Calculated properties

formula, space group, system, theory, remark, E(+/0) - E_VBM [eV], E_CBM - E(+/0) [eV]
Ga2ZnGeN4, I-42m, O substitutional on N, hybrid DFT (HSE06), -, 2.96, 0.03
MgAg2SiTe4, I-42m, vanadium substitutional on Mg, r2SCAN+rVV10 with HSE06 band edges, further charges may be stable, 0.41, 1.01